Calculated properties

Crystal, Case, Theory, Remark, Hafnium 4f7/2 core-electron binding energy shift (ΔCEBE) from the same level in the substrate [eV], Initial-state contribution to the Hf 4f7/2 core-level shift relative to the substrate peak [eV], Final-state (screening) contribution to the Hf 4f7/2 binding energy shift from the substrate line [eV]
hydroxylated m-HfO₂(1̄11) with terminal and bridging OH coverages of 2.3 and 2.3 nm⁻², "surface Hf atom (bonded to 7 O, and to O of the adsorbate; 1.8 Å below the adsorbate-free surface's top heavy atom) beside adsorbed atomic O, areal coverage of 0.76 per square nanometer", r2SCAN ΔSCF on r2SCAN+rVV10 geometries, "its lab check passed, but had no case like this; less sure for a transition metal in a compound", 0.15, 0.00, 0.15